At the RPBE//rev-vdW-DF2 level, the reaction Ru(C6H6)(chd)* → Ru(chd)* + C6H6* on Ru(10-15) precovered with 5.9 O per nm² (1.69 nm² cell, chd: 1,3-cyclohexadiene) (remark: the layer rearranges into a higher form than its reference, and a lower one may exist; the search may have missed a lower arrangement of the layer) shows a transition-state energy relative to the gas-phase reactant of 0.09 eV. According to optB88-vdW//rev-vdW-DF2, the reaction HCOOH* → HCO* + OH* on Mo(321) precovered with 5.4 I per nm² (1.11 nm² cell) (remark: the same calculation in rev-vdW-DF2 missed its lab check on clean surfaces' barriers; the layer rearranges into a higher form than its reference, and a lower one may exist; any barrier to entering the layer is left out) has a transition-state energy relative to the gas-phase reactant of -0.15 eV. According to RPBE//rev-vdW-DF2, adsorbed Rh(acac)(CO)2 → adsorbed Rh(acac)(CO) + adsorbed CO on Rh(111) pre-covered by CH3 at 6.4 nm⁻² (1.57 nm² cell, acac: acetylacetonate) (remark: any barrier to entering the layer is left out) has a transition-state energy relative to the gas-phase reactant of -0.04 eV.